DFT results

r2SCAN gives Ti3V2CN4 in #107 a density of states within about 0.4 eV of the Fermi energy of 0.492 states/eV per atom.

r²SCAN+SOC gives a neutral B interstitial in Nb5B2As in Fmmm (32-atom cell) a density of states within about 0.4 eV of the Fermi energy of 0.325 states/eV per atom.